Calculated properties

trigonal Mo2W3NbC3 (#156), titanium on the niobium site, substitution level 1/4 / LDA / electronic DOS in a window of about ±0.4 eV centered on the Fermi energy 0.435 states/eV per atom
Sn4Ge3Si5 (Pmm2) / BEEF-vdW / electronic DOS in a window of about ±0.4 eV centered on the Fermi energy 0.097 states/eV per atom
monoclinic InCd2Sc3O8 (#8) / r2SCAN / a 18.50 Å / lattice parameter b 3.434 Å / unit-cell edge length c 5.990 Å / lattice angle β of the conventional cell 95.96 degrees
orthorhombic Al4GaAsSb4 (#44) / PET-OMat-S (machine-learned potential) / bulk modulus B 50 GPa
hexagonal potassium dichloroiodate(11-20) surface (#194), 7.5 Å slab / PBEsol / E_surf 0.1 J m-2
monoclinic SrBaSiO4 (#11), neutral oxygen vacancy (site 2 of 3), 56-atom simulation cell / optB88-vdW / computed largest spacing between adjacent energy levels near the Fermi level 2.905 eV / computed E_gap (HOMO-LUMO) 2.905 eV
hexagonal Cr2Mo(10-10) surface (#194), 4.1 Å slab / TM / electronic DOS in a window of about ±0.2 eV centered on the Fermi energy 1.413 states/eV per atom
ScFeC2 (P4/nmm) / PBEsol+SOC / total magnetic moment per atom 0.3 μ_B/atom